DFT results

LDA on r²SCAN+rVV10 geometries gives an unsupported (001) nanosheet comprising 6 cationic layers of m-Hf0.5Zr0.5O2 (P21/c) (Hf and Zr in alternate planes, 2×1 cell, bare, doped with 1 Ta for Hf and 1 N for O per 53 Å² cell, dopants in the middle layers) (remark: not checked against measurements; its sign can depend on which middle layer the dopants took) a ΔE_vac(doped) − ΔE_vac(undoped), both taken as the originally higher-E_vac face minus the originally lower one of 0.20 eV.
LDA on r²SCAN+rVV10 geometries predicts that a free-standing wurtzite (P6_3mc) AlN(0001) slab with 7 cation layers (2×2 cell, with 3 × (OH⁻ added on the positive face and H⁺ added on the negative face), doped with 1 Ga for Al per 33 Å² cell, dopants in the middle layers) (remark: not checked against measurements; sensitive to the arrangement of H; its sign can depend on which middle layer the dopants took) has an E_vac offset change vs. undoped film (P+ face minus P− face) of -0.08 eV.
PBEsol on r²SCAN+rVV10 geometries gives a free-standing ZrO2 slab (parent phase: polar orthorhombic Pca21, orientation: (001), cation layers: 6) (polar axis c, 1×2 cell, with 2 × (OH⁻ added on the positive face and H⁺ added on the negative face), doped with 1 N for O and 1 F for O per 53 Å² cell, dopants in the outermost cation layer at the polarization's negative face) (remark: not checked against measurements; sensitive to the arrangement of H) an E_vac offset change vs. undoped film (P+ face minus P− face) of -0.73 eV.
PBEsol on r²SCAN+rVV10 geometries predicts that a free-standing HfO2 slab (parent phase: polar orthorhombic Pca21, orientation: (001), cation layers: 6) (polar axis c, 1×2 cell, with 2 × (OH⁻ added on the positive face and H⁺ added on the negative face), doped with 2 Lu for Hf and 1 O vacancy per 52 Å² cell, dopants in the outermost cation layer at the polarization's negative face) (remark: not checked against measurements; sensitive to the arrangement of H) has an E_vac offset change vs. undoped film (P+ face minus P− face) of -0.91 eV.
PBEsol on r²SCAN+rVV10 geometries gives a free-standing Hf0.5Zr0.5O2 slab (parent phase: polar orthorhombic Pca21, orientation: (100), cation layers: 6) (polar axis c, Hf and Zr in alternate planes, 1×2 cell, bare, doped with 1 Y for Hf and 1 interstitial H per 51 Å² cell, dopants in the middle layers) (remark: not checked against measurements; the doped film is only metastable; its sign can depend on which middle layer the dopants took) a ΔE_vac(doped) − ΔE_vac(undoped), both taken as the originally higher-E_vac face minus the originally lower one of -0.31 eV.
r²SCAN+rVV10 predicts that a free-standing Hf0.5Zr0.5O2 slab (parent phase: polar orthorhombic Pca21, orientation: (001), cation layers: 6) (polar axis c, Hf and Zr in alternate planes, 1×2 cell, with 2 × (OH⁻ added on the positive face and H⁺ added on the negative face), doped with 1 N for O and 1 F for O per 53 Å² cell, dopants in the outermost cation layer at the polarization's negative face) (remark: not checked against measurements; sensitive to the arrangement of H) has an E_vac offset change vs. undoped film (P+ face minus P− face) of -0.84 eV.
LDA on r²SCAN+rVV10 geometries gives a free-standing (111) film of 6 cation layers cut from polar orthorhombic (Pca21) ZrO2 (polar axis c, with 1 × (OH⁻ added on the positive face and H⁺ added on the negative face), doped with 1 Ge for Zr per 46 Å² cell, dopants in the outermost cation layer at the polarization's positive face) (remark: not checked against measurements; sensitive to the arrangement of H) an E_vac offset change vs. undoped film (P+ face minus P− face) of -0.26 eV.
r²SCAN+rVV10 gives a free-standing Hf0.5Zr0.5O2 slab (parent phase: polar orthorhombic Pca21, orientation: (111), cation layers: 6) (polar axis c, Hf and Zr in alternate planes, with 1 × (OH⁻ added on the positive face and H⁺ added on the negative face), doped with 1 Ge for Hf per 45 Å² cell, dopants in the outermost cation layer at the polarization's positive face) (remark: not checked against measurements; sensitive to the arrangement of H) an E_vac offset change vs. undoped film (P+ face minus P− face) of 1.13 eV.